Simulation summary

At the DFT (r2SCAN) level, Ba4Cu3Ag in Pmm2 shows a mean Bader charge (Ba) of 1.01 e, a mean Bader charge (Cu) of -0.98 e and a mean Bader charge (Ag) of -1.12 e.